DFT results

With PBEsol+SOC, we obtain for tetragonal NpAu₂Sn₂ (I4/mmm, #139) (remark: not the ground state) a DOS within ~0.2 eV of EF of 1.651 states/eV per atom, a largest local spin magnetic moment μ_spin of 3.682 Bohr magnetons and a largest single-atom μ_orb (magnitude) of 4.125 Bohr magnetons.

Calculations on cubic Ag₃Ga (Pm3̄m, #221) with DFT-r2SCAN yield a DOS within ~0.2 eV of EF of 0.310 states/eV per atom, a mean Fermi velocity ⟨vF⟩ of 11.59 10⁵ m/s, a Voigt–Reuss–Hill shear modulus of 22.50 GPa, a modulus of elasticity (Hill average) of 62.68 GPa, a C11 of 109.7 GPa and a C12 of 91.59 GPa.

With DFT-PBEsol, we obtain for orthorhombic ZrTi₂MoZn₂ (Cmmm, #65) (under uniaxial strain of -1.5% in the [001] direction) a DOS within ~0.2 eV of EF of 0.855 states/eV per atom, an E_strain of 1.169 meV/atom and an axial stress under uniaxial loading (tensile positive) of -1.547 GPa.

With DFT-PBEsol, we obtain for Hf2Ge (I4/mcm) (+3% uniaxial strain along [110], other dimensions held) a DOS within ~0.2 eV of EF of 0.424 states/eV per atom and an axial stress under uniaxial loading (tensile positive) of 6.980 GPa.

With r2SCAN+SOC, we obtain for trigonal Ti₆Y₂N (P3̄m1, #164) (using the Ti₆In₂N cell parameters) (remark: doubtful: the average over energy may be far from the value at the Fermi level itself, and can even change the other way) a DOS within ~0.2 eV of EF of 0.947 states/eV per atom.

With HSE03, we obtain for hexagonal Ti₂TaC (P6₃/mmc, #194) a DOS within ~0.2 eV of EF of 0.719 states/eV per atom.

With DFT-r2SCAN, we obtain for VMn3Se6 (R-3) (+0.8% biaxial strain in the (0001) plane) a DOS within ~0.2 eV of EF of 0.486 states/eV per atom, a spin polarisation in the vicinity of the Fermi level of 99.94 %, a largest local spin magnetic moment μ_spin of 4.153 Bohr magnetons, an E_strain of 0.762 meV/atom and an avg. in-plane stress (+ = tension) of 0.767 GPa.

With DFT-PBEsol, we obtain for tetragonal V₃Ir₂ (P4/mmm, #123) a DOS within ~0.2 eV of EF of 0.989 states/eV per atom.

Calculations on trigonal Rh₃Zn₂Sb (P3̄m1, #164) (-2.4% [112̄0] uniaxial strain, lateral dimensions fixed) with mBEEF yield a DOS within ~0.2 eV of EF of 0.483 states/eV per atom.

Calculations on Ru2Al3 (I4/mmm) (+0.75% uniaxial strain along [100]) with rSCAN (remark: doubtful: the average over energy may be far from the value at the Fermi level itself, and can even change the other way) yield a DOS within ~0.2 eV of EF of 0.230 states/eV per atom.

Calculations on P (Im-3m) with r2SCAN+D3(BJ) yield a DOS within ~0.2 eV of EF of 0.435 states/eV per atom, a mean Fermi velocity ⟨vF⟩ of 16.89 10⁵ m/s and a ΔE (vs. R3̄m phase) of 814.4 meV/atom.

With DFT-PBEsol, we obtain for orthorhombic Co₂Ni₂Cu₃ (Imm2, #44) (under uniaxial strain of -1.5% in the [001] direction) a DOS within ~0.2 eV of EF of 1.063 states/eV per atom, a spin polarisation in the vicinity of the Fermi level of -67.14 %, a largest local spin magnetic moment μ_spin of 1.666 Bohr magnetons, an E_strain of 1.893 meV/atom and an axial stress under uniaxial loading (tensile positive) of -3.914 GPa.

Calculations on tetragonal Sc₂FeTl₄Sn₂ (I4/mmm, #139) with TM (remark: doubtful: the cell isn't fully relaxed) yield a DOS within ~0.2 eV of EF of 0.510 states/eV per atom, a spin polarisation in the vicinity of the Fermi level of -1.01 % and a largest local spin magnetic moment μ_spin of 1.999 Bohr magnetons.

With DFT-HSE06, we obtain for cubic Ru₇Co (Fm3̄m, #225) a DOS within ~0.2 eV of EF of 0.785 states/eV per atom, a C11 of 574.5 GPa and a C12 of 231.2 GPa.

With LAK, we obtain for trigonal Au₃InBi (P3m1, #156) (+2% (0001) biaxial strain) a DOS within ~0.2 eV of EF of 0.319 states/eV per atom.

With PBEsol+SOC, we obtain for tetragonal Nb₃MoCo₂Cu₂ (P4mm, #99) a DOS within ~0.2 eV of EF of 1.031 states/eV per atom.

With mBEEF, we obtain for tetragonal Co₂PtAl₃ (P4/mmm, #123) a DOS within ~0.2 eV of EF of 0.266 states/eV per atom.

With DFT-r2SCAN, we obtain for monoclinic Co₄Ni₃Pd (P2/m, #10) a DOS within ~0.2 eV of EF of 0.861 states/eV per atom, a spin polarisation in the vicinity of the Fermi level of -69.33 % and a largest local spin magnetic moment μ_spin of 1.948 Bohr magnetons.

With DFT-HSE06, we obtain for tetragonal Ag₃BiSe₄ (I4̄2m, #121) (+2.4% (001) biaxial strain) a DOS within ~0.2 eV of EF of 0.214 states/eV per atom.

Calculations on monoclinic K₂Ag₂CuPdS₄ (Cm, #8) (using the K₂Na₂CuPdS₄ cell parameters) with optB88-vdW (remark: doubtful: a control may not isolate what it is meant to, or may not be quite as described) yield a DOS within ~0.2 eV of EF of 0.227 states/eV per atom.

Calculations on orthorhombic WMoRuNi (Pmm2, #25) (under uniaxial strain of +0.8% in the [010] direction) with AM05 yield a DOS within ~0.2 eV of EF of 0.950 states/eV per atom, a mean Fermi velocity ⟨vF⟩ of 3.500 10⁵ m/s, an E_strain of 1.057 meV/atom and an axial stress under uniaxial loading (tensile positive) of 3.085 GPa.

With DFT-PBEsol, we obtain for tetragonal Sr₄Au₃Sb (I4/mmm, #139) (+2% (001) biaxial strain) a DOS within ~0.2 eV of EF of 0.555 states/eV per atom, an E_strain of 5.162 meV/atom and an avg. in-plane stress (+ = tension) of 1.416 GPa.

Calculations on trigonal CoNi₃Ag₂ (P3m1, #156) with N12 yield a DOS within ~0.2 eV of EF of 1.130 states/eV per atom, a spin polarisation in the vicinity of the Fermi level of -69.94 % and a largest local spin magnetic moment μ_spin of 1.681 Bohr magnetons.

Calculations on TiMo2TaSi4 (Pmm2) (+2.4% biaxial strain in the (100) plane, other dimensions held) with DFT-r2SCAN (remark: doubtful) yield a DOS within ~0.2 eV of EF of 0.416 states/eV per atom and an E_strain of 21.13 meV/atom.